First-principles data

Si(110), with one H on each top Si atom, after replacing 9.6 H per nm² by Br, removal of one surface atom as SiBr4(g), 1.25 nm² cell / RPBE//r2SCAN+rVV10 (remark: not checked against measurements; a rebuilt layer, which a real surface needn't reach; an upper bound) / removal energy (at the easiest site found, with any ligands taken from the surface): 1.65 eV
initially bare Cu(100), after adsorbing 15.8 N per nm², removal of one surface atom as Cu(g), 1.01 nm² cell / r2SCAN+rVV10 (remark: not checked against measurements; a rebuilt layer, which a real surface needn't reach; an upper bound) / removal energy (at the easiest site found, with any ligands taken from the surface): 4.87 eV
Si0.5Ge0.5(100)-(2×1), one H on each dimer atom, with 1.6 H nm⁻² subsequently substituted by I, removal of one surface atom as GeI(g), 1.23 nm² slab cell / r2SCAN+rVV10 (remark: not checked against measurements; an upper bound; one random arrangement of the alloy) / removal energy (at the easiest site found, with any ligands taken from the surface): 5.37 eV